* β-Si₃N₄, C substituting for Si (C_Si), charge -2, C relaxed off the site, no free-carrier scattering, 1e20 defects/cm³: PBEsol (partly with r²SCAN force constants) + T-matrix and Boltzmann transport (remark: the same calculation in r2SCAN missed its lab check on dopants that give free carriers; the defect's scattering is probably a little low; this method makes the pure crystal's conductivity far too high) ⟨τ_ph-def⁻¹⟩ at 2 THz 0.63 ns⁻¹, ⟨τ_ph-def⁻¹⟩ at 3 THz 4.6 ns⁻¹, ⟨τ_ph-def⁻¹⟩ at 4 THz 9.9 ns⁻¹, ⟨τ_ph-def⁻¹⟩ at 6 THz 100 ns⁻¹, ⟨τ_ph-def⁻¹⟩ at 8 THz 130 ns⁻¹, ⟨τ_ph-def⁻¹⟩ at 12 THz 140 ns⁻¹
* zinc-blende InAs (F4̄3m, No. 216), Si substituting for In (Si_In), charge +1, no free-carrier scattering, 1e20 defects/cm³: PBEsol (partly with r²SCAN force constants) + T-matrix and Boltzmann transport (remark: the same calculation in r2SCAN missed its lab check on dopants that give free carriers; the defect's scattering is probably a little low; the host's gap nearly or wholly closes in this functional) ⟨τ_ph-def⁻¹⟩ at 0.5 THz 0.079 ns⁻¹, ⟨τ_ph-def⁻¹⟩ at 1 THz 2.7 ns⁻¹, ⟨τ_ph-def⁻¹⟩ at 1.5 THz 32 ns⁻¹, ⟨τ_ph-def⁻¹⟩ at 2 THz 59 ns⁻¹
* MgO (Fm3̄m, No. 225), N interstitial (Nᵢ), charge -1, no free-carrier scattering, 1e20 defects/cm³: HSE06 (partly with r²SCAN force constants) + T-matrix and Boltzmann transport (remark: the same calculation in r2SCAN missed its lab check on dopants that give free carriers; the defect's scattering is probably a little low) ⟨τ_ph-def⁻¹⟩ at 2 THz 7.0 ns⁻¹, ⟨τ_ph-def⁻¹⟩ at 3 THz 42 ns⁻¹, ⟨τ_ph-def⁻¹⟩ at 4 THz 100 ns⁻¹, ⟨τ_ph-def⁻¹⟩ at 6 THz 190 ns⁻¹, ⟨τ_ph-def⁻¹⟩ at 8 THz 190 ns⁻¹, ⟨τ_ph-def⁻¹⟩ at 12 THz 220 ns⁻¹
* wurtzite ZnO, Li interstitial (Liᵢ), charge +1, no free-carrier scattering, 1e20 defects/cm³: r²SCAN + T-matrix and Boltzmann transport (remark: this method missed its lab check on dopants that give free carriers; the defect's scattering is probably a little low) ⟨τ_ph-def⁻¹⟩ at 1.5 THz 1.4 ns⁻¹, ⟨τ_ph-def⁻¹⟩ at 2 THz 5.8 ns⁻¹, ⟨τ_ph-def⁻¹⟩ at 3 THz 53 ns⁻¹, ⟨τ_ph-def⁻¹⟩ at 4 THz 64 ns⁻¹
* cubic GaSb, Te substituting for Sb (Te_Sb), charge +1, no free-carrier scattering, 1e20 defects/cm³: PBEsol (partly with r²SCAN force constants) + T-matrix and Boltzmann transport (remark: the same calculation in r2SCAN missed its lab check on dopants that give free carriers; the defect's scattering is probably a little low; the host's gap nearly or wholly closes in this functional) ⟨τ_ph-def⁻¹⟩ at 0.5 THz 0.0080 ns⁻¹, ⟨τ_ph-def⁻¹⟩ at 1 THz 0.33 ns⁻¹, ⟨τ_ph-def⁻¹⟩ at 1.5 THz 6.3 ns⁻¹, ⟨τ_ph-def⁻¹⟩ at 2 THz 3.7 ns⁻¹, ⟨τ_ph-def⁻¹⟩ at 3 THz 4.3 ns⁻¹
* diamond (C), substitutional Ca (Ca_C), charge -2, no free-carrier scattering, 1e20 defects/cm³: r²SCAN + T-matrix and Boltzmann transport (remark: this method missed its lab check on dopants that give free carriers) ⟨τ_ph-def⁻¹⟩ at 4 THz 960 ns⁻¹, ⟨τ_ph-def⁻¹⟩ at 6 THz 31 ns⁻¹, ⟨τ_ph-def⁻¹⟩ at 8 THz 29 ns⁻¹, ⟨τ_ph-def⁻¹⟩ at 12 THz 75 ns⁻¹, ⟨τ_ph-def⁻¹⟩ at 16 THz 160 ns⁻¹, ⟨τ_ph-def⁻¹⟩ at 24 THz 140 ns⁻¹
* wurtzite AlN (P6₃mc, No. 186), Ni substituting for Al (Ni_Al), neutral, 3 unpaired electrons, 1e20 defects/cm³: PBEsol (partly with r²SCAN force constants) + T-matrix and Boltzmann transport (remark: the same calculation in r2SCAN missed its lab check; leaves out scattering by the defect's spin or reorientation) ⟨τ_ph-def⁻¹⟩ at 2 THz 0.37 ns⁻¹, ⟨τ_ph-def⁻¹⟩ at 3 THz 2.9 ns⁻¹, ⟨τ_ph-def⁻¹⟩ at 4 THz 23 ns⁻¹, ⟨τ_ph-def⁻¹⟩ at 6 THz 140 ns⁻¹, ⟨τ_ph-def⁻¹⟩ at 8 THz 81 ns⁻¹, ⟨τ_ph-def⁻¹⟩ at 12 THz 84 ns⁻¹
* zinc-blende BP (F-43m), Mo on B's site, charge -1, no free-carrier scattering, 1e20 defects/cm³: r²SCAN + T-matrix and Boltzmann transport (remark: this method missed its lab check on dopants that give free carriers) ⟨τ_ph-def⁻¹⟩ at 1.5 THz 0.42 ns⁻¹, ⟨τ_ph-def⁻¹⟩ at 2 THz 1.6 ns⁻¹, ⟨τ_ph-def⁻¹⟩ at 3 THz 22 ns⁻¹, ⟨τ_ph-def⁻¹⟩ at 4 THz 600 ns⁻¹, ⟨τ_ph-def⁻¹⟩ at 6 THz 86 ns⁻¹, ⟨τ_ph-def⁻¹⟩ at 8 THz 150 ns⁻¹
* zinc-blende InP (F4̄3m, No. 216), Bi substituting for In (Bi_In), neutral, 1e20 defects/cm³: HSE06 (partly with r²SCAN force constants) + T-matrix and Boltzmann transport (remark: the same calculation in r2SCAN missed its lab check; from a small supercell, whose images affect the defect strongly) ⟨τ_ph-def⁻¹⟩ at 0.5 THz 0.29 ns⁻¹, ⟨τ_ph-def⁻¹⟩ at 1 THz 9.5 ns⁻¹, ⟨τ_ph-def⁻¹⟩ at 1.5 THz 170 ns⁻¹, ⟨τ_ph-def⁻¹⟩ at 2 THz 65 ns⁻¹, ⟨τ_ph-def⁻¹⟩ at 3 THz 31 ns⁻¹
* zinc-blende GaAs (F4̄3m, No. 216), Gd substituting for Ga (Gd_Ga), neutral, 1e20 defects/cm³: HSE06 (partly with r²SCAN force constants) + T-matrix and Boltzmann transport (remark: the same calculation in r2SCAN missed its lab check; from a small supercell, whose images affect the defect strongly) ⟨τ_ph-def⁻¹⟩ at 0.5 THz 0.20 ns⁻¹, ⟨τ_ph-def⁻¹⟩ at 1 THz 11 ns⁻¹, ⟨τ_ph-def⁻¹⟩ at 1.5 THz 98 ns⁻¹, ⟨τ_ph-def⁻¹⟩ at 2 THz 99 ns⁻¹, ⟨τ_ph-def⁻¹⟩ at 3 THz 56 ns⁻¹, ⟨τ_ph-def⁻¹⟩ at 4 THz 6.6 ns⁻¹
* cubic In₂O₃, La substituting for In (La_In), C2-symmetric In site, neutral, 1e20 defects/cm³: HSE06 (partly with r²SCAN force constants) + T-matrix and Boltzmann transport (remark: the same calculation in r2SCAN missed its lab check) ⟨τ_ph-def⁻¹⟩ at 0.5 THz 0.018 ns⁻¹, ⟨τ_ph-def⁻¹⟩ at 1 THz 0.31 ns⁻¹, ⟨τ_ph-def⁻¹⟩ at 1.5 THz 2.4 ns⁻¹, ⟨τ_ph-def⁻¹⟩ at 2 THz 21 ns⁻¹, ⟨τ_ph-def⁻¹⟩ at 3 THz 49 ns⁻¹, ⟨τ_ph-def⁻¹⟩ at 4 THz 35 ns⁻¹
* β-Ga2O3 (C2/m), Cr on Ga's site, octahedral Ga site, neutral, 3 unpaired electrons, 1e20 defects/cm³: r²SCAN + T-matrix and Boltzmann transport (remark: this method missed its lab check; leaves out scattering by the defect's spin or reorientation) ⟨τ_ph-def⁻¹⟩ at 1.5 THz 0.16 ns⁻¹, ⟨τ_ph-def⁻¹⟩ at 2 THz 0.61 ns⁻¹, ⟨τ_ph-def⁻¹⟩ at 3 THz 2.6 ns⁻¹, ⟨τ_ph-def⁻¹⟩ at 4 THz 15 ns⁻¹, ⟨τ_ph-def⁻¹⟩ at 6 THz 33 ns⁻¹
* wurtzite GaN (P63mc), Pb on Ga's site, charge +1, no free-carrier scattering, 1e20 defects/cm³: r²SCAN + T-matrix and Boltzmann transport (remark: this method missed its lab check on dopants that give free carriers; the defect's scattering is probably a little low) ⟨τ_ph-def⁻¹⟩ at 1 THz 0.25 ns⁻¹, ⟨τ_ph-def⁻¹⟩ at 1.5 THz 2.0 ns⁻¹, ⟨τ_ph-def⁻¹⟩ at 2 THz 13 ns⁻¹, ⟨τ_ph-def⁻¹⟩ at 3 THz 240 ns⁻¹, ⟨τ_ph-def⁻¹⟩ at 4 THz 51 ns⁻¹, ⟨τ_ph-def⁻¹⟩ at 6 THz 41 ns⁻¹
* 3C-SiC, Ti interstitial (Tiᵢ), charge +4, no free-carrier scattering, 1e20 defects/cm³: HSE06 (partly with r²SCAN force constants) + T-matrix and Boltzmann transport (remark: the same calculation in r2SCAN missed its lab check on dopants that give free carriers; the defect's scattering is probably a little low; from a small supercell, whose images affect the defect strongly) ⟨τ_ph-def⁻¹⟩ at 2 THz 0.33 ns⁻¹, ⟨τ_ph-def⁻¹⟩ at 3 THz 2.0 ns⁻¹, ⟨τ_ph-def⁻¹⟩ at 4 THz 7.6 ns⁻¹, ⟨τ_ph-def⁻¹⟩ at 6 THz 62 ns⁻¹, ⟨τ_ph-def⁻¹⟩ at 8 THz 260 ns⁻¹, ⟨τ_ph-def⁻¹⟩ at 12 THz 220 ns⁻¹
* monoclinic HfO2 (P21/c), Y on Hf's site, charge -1, no free-carrier scattering, 1e20 defects/cm³: r²SCAN + T-matrix and Boltzmann transport (remark: this method missed its lab check on dopants that give free carriers; the defect's scattering is probably a little low; the host's anharmonic force constants fit less well than usual) ⟨τ_ph-def⁻¹⟩ at 1.5 THz 0.75 ns⁻¹, ⟨τ_ph-def⁻¹⟩ at 2 THz 2.1 ns⁻¹, ⟨τ_ph-def⁻¹⟩ at 3 THz 12 ns⁻¹, ⟨τ_ph-def⁻¹⟩ at 4 THz 44 ns⁻¹, ⟨τ_ph-def⁻¹⟩ at 6 THz 51 ns⁻¹, ⟨τ_ph-def⁻¹⟩ at 8 THz 86 ns⁻¹
* α-Al2O3 (R-3c), Cu on Al's site, charge -2, Cu relaxed off the site, no free-carrier scattering, 1e20 defects/cm³: PBEsol (partly with r²SCAN force constants) + T-matrix and Boltzmann transport (remark: the same calculation in r2SCAN missed its lab check on dopants that give free carriers; the defect's scattering is probably a little low) ⟨τ_ph-def⁻¹⟩ at 2 THz 2.0 ns⁻¹, ⟨τ_ph-def⁻¹⟩ at 3 THz 29 ns⁻¹, ⟨τ_ph-def⁻¹⟩ at 4 THz 230 ns⁻¹, ⟨τ_ph-def⁻¹⟩ at 6 THz 98 ns⁻¹, ⟨τ_ph-def⁻¹⟩ at 8 THz 140 ns⁻¹, ⟨τ_ph-def⁻¹⟩ at 12 THz 180 ns⁻¹